cubic diamond (carbon), substitutional Cd impurity (Cd_{C}), charge +1, spin 3/2, about Td symmetry, nucleus: C with 4 C at 1.52 to 1.54 Å, 3.66 Å from the atom with the most spin, mean of 12 alike
functional: r2SCAN on HSE06 geometries
remark: in a test radical the isotropic part was over 25% off the all-electron value
A_iso(¹³C): 2.53 MHz
axial component b of the carbon-13 hyperfine tensor (A∥ = a + 2b): 0.63 MHz

4H-silicon carbide, Ge–Al complex (Ge_{Si}–Al_{Si}), 4H polytype, charge 0, spin 1/2, on the hexagonal site of Si and the hexagonal site of Si, about C1 symmetry, nucleus: C with 2 Si at 1.84 to 1.85 Å, 1 Ge at 1.95 Å and 1 Al at 1.99 Å, 3.17 Å from the atom with the most spin
functional: DFT-HSE06
remark: probably depends on the cell's size
A_iso(¹³C): 15.1 MHz
axial component b of the carbon-13 hyperfine tensor (A∥ = a + 2b): 16.7 MHz
Voronoi spin population of the atom: 0.162 electrons
atomic s spin population ρ_s (PAW sphere): 0.005 electrons
spin-up minus spin-down p occupation in the atom's PAW sphere: 0.094 electrons